First-principles data

With r2SCAN meta-GGA, we obtain for Sc$_{2}$Ru$_{5}$B$_{2}$Sb (space group P4/mbm) a per-atom electron population of the occupied Sb(5s) states of 1.4, a mean energy of the filled antimony 5s states measured from the Fermi level of -10.84 eV, a per-atom electron population of the occupied Sb(5p) states of 3.2 and a mean energy of the filled antimony 5p states measured from the Fermi level of -4.62 eV.